Formula  Symmetry  Method  Volume [Å³/atom]
WAl3N2  Imm2  DFT (PBEsol)  11